DFT results

SrHgS2 (R-3m), (01-12) surface; r2SCAN; VBM depth below vacuum 5.7 eV
tetragonal Ba$_2$AgTeO$_6$(112) (I4/m); r2SCAN; VBM depth below vacuum 6.2 eV
orthorhombic LiLa$_4$GaO$_8$(131) (Cmmm); r2SCAN; VBM depth below vacuum 5.7 eV
monoclinic Zn$_3$SeS$_2$(010) (Cc); r2SCAN+rVV10; VBM depth below vacuum 6.2 eV
monoclinic Hg$_3$TeSe$_2$(010) (Cc); r2SCAN+rVV10; VBM depth below vacuum 5.3 eV
orthorhombic KLiSO$_4$(110) (Pna2$_1$); r2SCAN; VBM depth below vacuum 6.3 eV
orthorhombic NaAlP$_2$S$_6$(110) (Fdd2); r2SCAN; VBM depth below vacuum 6.0 eV
orthorhombic Zr$_3$O$_3$N$_2$(110) (Cmcm); r2SCAN+rVV10; VBM depth below vacuum 5.1 eV
hexagonal Sr$_2$Mo$_3$O$_8$(11-20) (P6$_3$mc); r2SCAN+U; VBM depth below vacuum 4.1 eV
hexagonal BaYSi$_4$N$_7$(11-20) (P6$_3$mc); r2SCAN; VBM depth below vacuum 5.7 eV
xenotime TmPO$_4$(100); r2SCAN+rVV10 (remark: 4f levels left out); VBM depth below vacuum 7.7 eV
trigonal CaZn$_2$N$_2$(0001) (P-3m1); r2SCAN; VBM depth below vacuum 3.9 eV
CaLaMnNbO6 (Pc), (010) surface; r2SCAN+U; VBM depth below vacuum 5.0 eV
tetragonal YZnAsO(102) (P4/nmm); r2SCAN; VBM depth below vacuum 3.9 eV
CaAl2O4 (Fd-3m), (100) surface; r2SCAN; VBM depth below vacuum 5.4 eV
CdGaON (Pca21), (010) surface; r2SCAN; VBM depth below vacuum 5.0 eV
BaTiO3 (Amm2), (010) surface; r2SCAN; VBM depth below vacuum 6.1 eV
trigonal Ba$_3$P$_2$S$_8$(10-11) (P-3m1); r2SCAN; VBM depth below vacuum 5.4 eV
chalcopyrite AgGaTe$_2$(110); r2SCAN; VBM depth below vacuum 5.4 eV
TlV3O8 (P21/m), (001) surface; r2SCAN; VBM depth below vacuum 6.8 eV
orthorhombic BaMg$_2$S$_3$(010) (Immm); r2SCAN; VBM depth below vacuum 4.9 eV
monoclinic Ga$_4$TiO$_8$(20-1) (C2/m); r2SCAN; VBM depth below vacuum 8.2 eV
monoclinic Tl$_2$Se$_5$(110) (C2/m); r2SCAN; VBM depth below vacuum 4.4 eV
ZnSnAsP (Cc), (010) surface; r2SCAN+rVV10; VBM depth below vacuum 5.2 eV